bare Cu(111), surface Cu atom (bonded to 9 Cu, and to O of the adsorbate; 0.1 Å above the adsorbate-free surface's top heavy atom) beside intact adsorbed 2,2,6,6-tetramethyl-3,5-heptanedione (enol), coverage 0.67 per nm² by r2SCAN on r2SCAN+rVV10 geometries => Bader charge on Cu in the ground state 0.12 e, net Bader charge of the core-ionized copper atom, core-hole charge included 0.61 e